DFT results

## Al<sub>2</sub>B<sub>4</sub>AsP<sub>3</sub>Sb<sub>2</sub> in Cm
RPA@r2SCAN results
formation energy: -0.1 eV/atom